Task: estimate the HISS+SOC result for Ga₃As₂Sb(110) surface (Cmc2₁) (8.1-Å-thick slab).
Answer: electron affinity 3.60 eV

Task: estimate the DFT-PBEsol result for a Pt_Pd center (site 6 of 7) in Pd₁₃B₂ (P1̄) (1 in every 26 substituted).
Answer: substitution energy E_sub 0.02 eV

Q: What does PET-OMat-S (machine-learned potential) give for a neutral V_Ga center (site 4 of 4) in Ga₂AlP₃ (Pm) (relative to the pure elements, supercell of 24 atoms)?
A: The formation enthalpy is 4.30 eV.

Task: estimate the HSE06+D3 result for a sheet of AlCl3 (R-3) (1 layer).
Answer: ionization energy 8.90 eV